Calculated properties

intermetallic IrAl3(010) slab [Cmcm, No. 63], thickness t = 9.5 Å by DFT (r2SCAN) -> E_vac − EF 4.51 eV
intermetallic Sc4RhPd3(110) slab [P4/mmm, No. 123], thickness t = 6.8 Å by r2SCAN+SOC -> E_vac − EF 3.76 eV
barium oxide Ba5O4 [I4/m, No. 87], (100) surface, thickness t = 8.7 Å by hybrid DFT (HSE06) -> E_vac − EF 2.03 eV
Pd2AsSe [P21/c], (001) surface, 5.7 Å film by DFT (r2SCAN) -> E_vac − EF 5.03 eV